{"formula": "wurtzite SiC", "xc": "DFT-PBE", "remark": "doubtful: it includes the strain energy of another functional's geometry", "energy relative to the zinc blende structure [meV/atom]": 2.77}